Computed values

## structurally rearranged, initially clean (001) face of monoclinic HfO₂ with 11.4 oxygen atoms per square nanometer each replaced by 2 F, 1.05 nm² surface cell
r²SCAN+rVV10 results
remark: a rebuilt layer, which a real surface needn't reach; from a provisional projection
mean ICOHP of the intact back bonds to O before the modification (surface Hf bonded to 2 F of the added atoms): -4.55 eV
mean ICOHP of the intact back bonds to O after the modification (surface Hf bonded to 2 F of the added atoms): -4.69 eV